Computed values

When TlNaO$_{2}$ (space group R$\bar{3}$m) ((0001) biaxial strain, ε$_{∥}$ = -3%, ε$_{⊥}$ = 0) is calculated with PBEsol+D3(BJ), the elastic strain energy is 19.82 meV atom⁻¹ and the mean in-plane stress (negative in compression) is -8.582 GPa.
When ordered Mg$_{0.5}$Zn$_{0.5}$O (space group P$\bar{6}$m2) ((0001) plane strained biaxially by +1%) is calculated with DFT (LDA), the elastic strain energy is 1.676 meV atom⁻¹ and the mean in-plane stress (negative in compression) is 2.485 GPa.